Computed values

sphalerite-structure ZnO:Mg (16.7 at.% of cations), zero external stress, random alloy modelled by one Zn<sub>40</sub>Mg<sub>8</sub>O<sub>48</sub> SQS
functional: DFT (LDA)
remark: the same calculation in HSE06 missed its lab check
calculated VBM–CBM gap (counting any defect levels): 1.09 eV

brookite TiO2 with 2 Al for Ti and 2 Cl for O in 8 formula units, minimum-energy configuration among those examined, symmetry P21, at zero applied stress
functional: HSE06 on r²SCAN+rVV10 geometries
remark: not checked against measurements; the brookite cell's phonons weren't tested
calculated VBM–CBM gap: 3.53 eV

Ca2ZrO4 [Pbca]
functional: DD-PBE0 on r²SCAN+rVV10 geometries
calculated VBM–CBM gap: 6.26 eV

polar orthorhombic (Pca21) HfO2, (001) film at 0% biaxial strain
functional: HSE06 on r²SCAN+rVV10 geometries
remark: not checked against measurements
calculated VBM–CBM gap: 6.15 eV